DFT results

An F atom (in a molecule with no bond to the surface; bonded to H; accepting an H bond from O, donating an H bond to O) of intact adsorbed HF on Si(100)-(2×1), with one OH and one H on each dimer, and every OH on the same side of the row (coverage 0.85 per nm²) was studied in r2SCAN ΔSCF on r2SCAN+rVV10 geometries (remark: the surface is metastable, as it has a lower form), where its EB(F 1s) (adsorbate-free surface E_vac = 0, calibrated to one experimental line) equals 690.91 eV.
gas-phase DEA to V(tBu)Cl₃ giving VCl₃ + tBu⁻ was studied in B2GP-PLYP-D3(BJ)//ωB97X-D3(BJ) (remark: not checked against measurements; spin-contaminated), where its thermochemical onset at 0 K equals 1.62 eV.
A F–Ti defect pair (Fᵢ–Ti_{Si}) in 4H-SiC (P6₃mc) (4H polytype, charge 0, spin 1/2, on the quasi-cubic site of Si, about Cs symmetry, nucleus: F with 1 C at 1.43 Å and 1 Ti at 1.87 Å, part of the defect, 1.87 Å from the atom with the most spin) was studied in DD-PBE0 on HSE06 geometries (remark: this charge is never the stable one; rough, as it's sensitive to the k-mesh), where its ¹⁹F isotropic hfc constant equals 34.1 MHz and its anisotropic ¹⁹F hyperfine constant b (A∥ = a + 2b) equals 7.35 MHz.
Within r2SCAN, La on Zr's site in HfZrO4 (Pc) (net spin 3 μB at charge +2 and 2 μB at charge +1) (remark: the same atoms are lower as another defect; the spin is unsure; one charge would lose its carrier to a band) is found to have a mass-weighted structural difference ΔQ = (Σ mi ΔR_i²)^½ between charge states +2 and +1 of 2.72 amu^½ Å and a largest shift in atomic position between the relaxed +2 and +1 charge states of 0.23 Å.
Within harmonic transition-state theory on r2SCAN+rVV10//rev-vdW-DF2, *Mo(CO)₂ → *Mo(CO) + *CO on the Si-terminated (110) facet of Mo₅Si₃ (remark: the same calculation in rev-vdW-DF2 missed its lab check on barriers; only an estimate, as no saddle converged) is found to have a log10(kf/s⁻¹) at 200 °C of 5.4, a log10(kf/s⁻¹) at 300 °C of 6.7, a log10(kf/s⁻¹) at 400 °C of 7.5 and a lg(k_rev/s⁻¹) at 300 °C, site-normalised, unit coverages of 6.5.
The recoil ejection of Br from the surface of initially bare Cu(110), then modified (added Br: 8.4 per nm²) (kick along the outward normal to the Br atom, which has 2 Br-Cu bonds to the surface and is outermost, 0.72 nm² cell at 0 K) was studied in r2SCAN molecular dynamics (remark: this method missed its lab check on differences between elements' cohesive energies; may be off, as the trajectory didn't conserve energy well; the fragment may still share charge with the slab where its flight was stopped), where its threshold recoil energy equals 3.28 eV and its threshold recoil energy as a multiple of the removal energy without relaxation equals 1.11.
An O atom (bonded to 1 In and 2 Ga at 1.86 to 2.10 Å) in amorphous multicomponent oxide with In, Ga and Zn cations in a mole ratio of 2:3:1 (non-defective cell, melt-quench realization 3) was studied in HSE06 on r2SCAN geometries (remark: such values missed their lab check; a learned potential made the glass), where its ¹⁷O QCC (C_Q) equals 4.22 MHz.
the reaction chd* → cyclo[CH2CHCHCHCHCH]* + H* on Rh(111) precovered with 1.9 (Cp) per nm² (1.57 nm² cell, chd: 1,3-cyclohexadiene) was studied in optB88-vdW//rev-vdW-DF2 (remark: the same calculation in rev-vdW-DF2 missed its lab check on clean surfaces' barriers), where its activation energy from the adsorbed reactant equals 0.44 eV.
monolayer Al₂S₂Se in the α-In₂Se₃ structure with atomic sequence S–Al–S–Al–Se from bottom to top (polar starting point (bottom metal in tetrahedra, top metal in octahedra), relaxed) was studied in r2SCAN+rVV10 (remark: not checked against measurements), where its zone-center VBM energy with the top-side vacuum level set to zero equals -6.615 eV and its CB edge position (M point) vs. top vacuum level equals -5.120 eV.
An O atom (bonded to 2 In, 1 Ga and 1 Zn; 2.86 Å from the defect) at an O vacancy (charge +2; the missing O was bonded to 2 In and 2 Zn; nearest metals Zn at 2.3 Å, In at 2.3 Å, In at 2.4 Å, Zn at 2.9 Å and Zn at 3.2 Å) in amorphous multicomponent oxide with In, Ga and Zn cations in a mole ratio of 1:1:2 was studied in LAK on r2SCAN geometries (remark: such values missed their lab check; a learned potential made the glass; includes a lasting rearrangement of the glass), where its ¹⁷O QCC (C_Q) equals 2.54 MHz.
Within HSE06 on r2SCAN geometries, an O atom (bonded to 1 In and 3 Ga at 1.88 to 2.30 Å) in indium gallium oxide (amorphous, 1 In per 2 Ga) (non-defective cell, melt-quench realization 4) (remark: such values missed their lab check; a learned potential made the glass) is found to have a ¹⁷O QCC (C_Q) of 2.89 MHz.
Within r2SCAN, amorphous Ni₆₀Nb₄₀ with one Nb atom replaced by B (mean of the per-site values) (remark: a learned potential made the glass) is found to have a Bader charge on the B atom of -0.69 e, an atoms-in-molecules (AIM) volume of B of 10.8 Å^3, an on-site magnetic moment of B of 0 μB and a d_min(B–X), X = any neighbouring atom of 2.06 Å.
Within ωB97M-V with measured sublimation enthalpies and rev-vdW-DF2's formation energy of the solid, the reaction Sc(Me-amd)3(g) + SiHCl3(g) → ScSi(s) + 4 C2H2(g) + 4 HCN(g) + 13/2 H2(g) + N2(g) + 3 HCl(g) (Me-amd: N,N'-dimethylacetamidinate) (remark: this method missed its lab check) is found to have a ΔrH(298 K) of 20.16 eV.
a free-standing ZrO₂ slab (parent phase: polar orthorhombic Pca21, orientation: (001), cation layers: 8) ([001] polar axis, two-sided H₂O adsorption, 2 per side per 27 Å² cell, sides defined by the as-cut polarization) was studied in r2SCAN+rVV10 (remark: not checked against measurements; the film left that phase as it relaxed, and what it became depends on the search), where its interlayer relaxation between cation layers 6 and 7 relative to the bulk (numbered from the positive polar surface) equals -7.0 %.
Within rev-vdW-DF2, the reaction HI* → H* + I* on Ir(111) precovered with 1.9 hfac per nm² (1.61 nm² cell, hfac: hexafluoroacetylacetonate) (remark: not checked against measurements) is found to have a reaction energy at infinite separation of the adsorbed species of -1.59 eV.
Within r2SCAN ΔSCF, an Al atom (bonded to 7 Ti at 2.72 to 2.90 Å, 1 Al at 2.74 Å and 1 Hf at 3.35 Å; bonded to the added Al; in the electrode's outer plane) at Al on Ti's site (in the electrode's outer plane) in a stack of monoclinic HfO2(001) between Ti3AlC(001) electrodes (remark: atoms' shifts narrowly missed their lab check; one small model of the interface; the stack's own moments are left out; the frozen core made Al's shifts 12% off in test molecules) is found to have an Al 2p BE shift vs. the same atom without the defect of 0.19 eV.